Calculated properties

Calculations on a C atom (bonded to H and 2 C; one of 5 alike) of intact adsorbed benzaldehyde on TiN(111), with a full layer of O in the places of the next N, and H on one O in three (coverage 1.08 per nm²) with r2SCAN+rVV10 (remark: an idealized termination; a bond of the surface opens) yield a bond length C-H of 1.09 Å, a shortest bond length C-C of 1.38 Å, a longest bond length C-C of 1.40 Å and a height above the adsorbate-free surface's top heavy atom of 3.2 Å.
With r2SCAN+rVV10, we obtain for the added Mo atom (originally bonded to 4 Mo) carrying 1 CO on Mo(110) with an adatom (1.75 nm² cell) a Bader charge of the Mo atom of 0.36 e, a total Bader charge of the ligands of -1.12 e, an outward displacement of the Mo atom of 0.04 Å, a length of the Mo atom's shortest bond to the surface of 2.40 Å and a number of the Mo atom's remaining bonds to the surface of 4.
Calculations on an N atom (in C6H20HfN3O3Zr; bonded to 2 C and Zr; one of 3 alike) of the adsorbed product of the step Hf-O-H* + Zr(NMe2)4 → Hf-O-Zr(NMe2)3* + HNMe2 (earlier: HfCl4 binds at O-H and loses Cl as HCl, then H2O replaces the grafted group's Cl with OH, releasing HCl (three times)) on α-cristobalite SiO2(101) with 4.9 Q³ silanols/nm² (coverage 0.61 per nm²) with r2SCAN+rVV10 (remark: the product may have lower forms) yield a shortest bond length N-C of 1.44 Å, a longest bond length N-C of 1.45 Å, a bond length N-Zr of 2.04 Å and a height above the adsorbate-free surface's top heavy atom of 2.3 Å.
Calculations on polar orthorhombic ZrO2 (Pca21) with clustered Ge dopants on 12.5% of the cation sites (stress-free, Zr28Ge4O64 cell, single domain, axis 1 the long one and 3 along the polarization as counted from fluorite) with HSE06 (remark: not checked against measurements) yield a piezoelectric constant e33 of -1.88 C/m², a piezoelectric constant e31 of -2.40 C/m², a piezoelectric constant e32 of -1.70 C/m², a piezoelectric constant e15 of -0.51 C/m² and a piezoelectric constant e24 of 0.51 C/m².
Calculations on a vacancy of O in monoclinic HfO2 (space group P21/c) (on the O site with 3 Hf neighbours at a mean 2.08 Å, net spin 0 μB at charge +2 and 1 μB at charge +1) with HSE06 (remark: such energies were too low in their lab check) yield a vertical emission energy if radiative (electron capture at charge +2) of 0.81 eV and a vertical photoionization energy (electron release from charge +1) of 3.34 eV.
Calculations on the gas-phase reaction Si(CH3)3(NHSi(CH3)3) + HOSiH2OSiH2OH → Si(CH3)3(OSiH2OSiH2OH) + Si(CH3)3(NH2) (second reactant: a molecular model of a pair of neighbouring silanols; surface modeled: silica) with ωB97X-D3(BJ) yield a Si-O distance (new bond in the first product) of 1.66 Å, a Si-O Mayer bond order (new bond in the first product) of 1.02, a Hirshfeld charge on the Si at the reaction site in the first product of 0.45 e, a H-N distance (new bond in the second product) of 1.01 Å and a H-N Mayer bond order (new bond in the second product) of 0.95.
With r2SCAN, we obtain for a Σ9 [1-10] (552)//(-1-12) asymmetrical tilt boundary in FCC Cu (remark: not checked against measurements; may depend on the cell's size) a work of separation of 2.76 J/m².
Calculations on the gas-phase dissociation MoCp2Br2⁺ → MoCp2Br + Br⁺ with ωB97M-V//ωB97X-D3(BJ) (remark: not checked against measurements) yield a dissociation energy at 0 K of 7.27 eV.
Calculations on the reaction MoF6* + Si* → MoF5* + SiF* on Si-terminated tetragonal MoSi2(112) precovered with 16.9 Si per nm² (1.24 nm² cell) with harmonic transition-state theory on r2SCAN+rVV10//rev-vdW-DF2 (remark: the same calculation in rev-vdW-DF2 missed its lab check on clean surfaces' barriers; the layer rearranges into a lower form than its reference; the surface itself rearranges; the layer has a lower arrangement that the search missed; the path may rise further; only an estimate, as no saddle converged; may be too fast, as any rise to the separated fragments isn't counted) yield a log10 of the forward rate constant in s⁻¹ (200 °C, per site at unit coverages) of -3.4, a log10 of the forward rate constant in s⁻¹ (300 °C, per site at unit coverages) of -0.6 and a log10 of the forward rate constant in s⁻¹ (400 °C, per site at unit coverages) of 1.4.
With r2SCAN, we obtain for an O atom (bonded to 2 In, 1 Ga and 1 Zn; 3.98 Å from the defect) at interstitial H (charge -1; as a hydroxyl; nearest metals In at 2.6 Å, Ga at 2.6 Å, Ga at 3.1 Å, In at 3.3 Å and Ga at 3.4 Å) in amorphous InGaZnO4 of low density (5.53 g/cm³) (remark: such values missed their lab check; a learned potential made the glass; metals trap two of the electrons, and in HSE06 such forms are almost never as stable as charge +1) a quadrupole coupling C_Q of ¹⁷O of -2.16 MHz and a field-gradient asymmetry η of 0.39.
Calculations on the first transition state (TS1) in the aqueous reaction of H2O with GaCl2(H2O)-SbH2 (GaSb model cluster, Ga-Sb bond cleavage) (3 further explicit waters, in pure water, hydrolysis; at this point: H transfer) with B3LYP-D4/C-PCM yield a Ga-Sb distance (bond to the leaving group) of 2.623 Å and a magnitude of the imaginary frequency of 642 cm-1.
With r2SCAN with semicore states, we obtain for an In atom (bonded to 5 O at 2.07 to 2.33 Å) in amorphous In-Zn-O with In:Zn = 1:1 (defect-free, quenched sample 3) (remark: such values missed their lab check, which had only other elements; a learned potential made the glass) a quadrupole coupling C_Q of ¹¹⁵In of 255 MHz.
With RPBE//rev-vdW-DF2, we obtain for HCN(ads) → CH(ads) + N(ads) on IrAl(110) with mixed Al/Ir termination (remark: not checked against measurements) a reaction energy (each species adsorbed separately) of 0.47 eV.
With RPBE//rev-vdW-DF2, we obtain for Ir(CH2CHCH2)3* + H* → Ir(CH2CHCH2)2* + CH3CHCH2* on Ir(211) (remark: this method puts whole depositions too far uphill) a reaction energy (each species adsorbed separately) of -1.01 eV.
Calculations on SiH3 adsorbed on β-Si3N4(0001) with 6.0 NH2 and 6.0 NH per nm² (coverage 0.67 per nm², intact) with RPBE-D3//r2SCAN+rVV10 (remark: not checked against measurements) yield an adsorption energy (negative if bound) of -0.28 eV.
With transition-state theory on optB88-vdW//r2SCAN+rVV10, we obtain for the reaction HfCl4 → HfCl3* + Cl* at a full inhibitor layer of tris(dimethylamino)(methyl)silane (bound by SiMe(NMe2)3 → SiC5H15N2* + C2H6N*; 1.3 per nm²) on bare W(110) (1.48 nm² cell, gas at 10 Pa) (remark: not checked against measurements; a higher saddle may lie on the way; a product has no bond to the surface, and might desorb; from a constrained structure, not a true saddle; other bonds change too; the inhibitors move aside, over an unknown barrier; the top may be a constrained point on the way into the layer; with estimated vibrations) a log10 of the net rate per site in s⁻¹, ignoring competing reactions (150 °C) of -5.6, a log10 of the net rate per site in s⁻¹, ignoring competing reactions (250 °C) of -4.8 and a log10 of the net rate per site in s⁻¹, ignoring competing reactions (350 °C) of -4.2.